## Zr₁₀MoW [P-1, #2]
PET-OMat-S (machine-learned potential) results
volume: 22 Å³ per atom

## La₄Au₃Li [Pmm2, #25]
DFT (PBEsol) results
density: 8.955 g/cm³
mean distance to the nearest neighbour: 3.031 Å
lattice constant a: 3.946 Å
lattice constant b: 4.772 Å
lattice constant c: 11.36 Å
mean distance from the Li site to its 9 nearest neighbours: 3.128 Å

## RbLi₂BrCl₂ [Immm, #71], +1.6% uniaxial strain along [010]
DFT (PBEsol) results
volume: 24 Å³ per atom

## Al₂TiN₃ [Cmmm, #65]
WC results
remark: doubtful: it includes the strain energy of another functional's geometry
formation energy: -1.6 eV per atom

## Sc₃TiO [Pm-3m, #221]
DFT (LDA) results
remark: not the ground state
magnetic moment: 0.0 μB per atom

## Sc₄GeSe₃ [Pmmm, #47]
DFT (PBEsol) results
density of states within about 0.4 eV of the Fermi level: 0.419 states/eV per atom
energy relative to the I4/mmm order: 10.85 meV/atom

## Li2NiO2 [P-3m1], spins up-up-down
r2SCAN50 results
largest spin moment on one atom: 1.808 μB
energy relative to the parallel start: 7.328 meV per Ni atom

## C₆H₈O₄ [P1, #1], +3.6% biaxial strain in the (010) plane
HSE06+D3 results
remark: doubtful
electron effective mass: 2.95 electron masses

## ZrVCu₂Sn₄ [P4mm, #99]
DFT (r2SCAN) results
calculated band gap: 0.0 eV

## MoCo₃Si₄ [R3, #146]
DFT (PBEsol) results
density of states within about 0.2 eV of the Fermi level: 0.747 states/eV per atom

## ZrNbCN [P4/mmm, #123]
DFT (PBEsol) results
volume: 11 Å³ per atom

## C₁₅H₁₅N₃O₂ [P-1, #2], at 3 GPa
rVV10 results
hole mass (harmonic mean over directions): 2.199 m_e